At the r²SCAN level, Se on the S site in zincblende CdS (F-43m, cubic) shows a net atomic charge of Se from Bader analysis, defect charge state 0 of -0.83 e.